Simulation summary

compound  system  method  remark  energy relative to the average O site (charge +1) [eV]
H interstitial in low-density amorphous InGaZnO₄ (5.24 g/cm³)  O site avg., first neighbours = 1 In + 2 Ga + 1 Zn  r2SCAN  a learned potential made the glass; not checked against measurements  0.29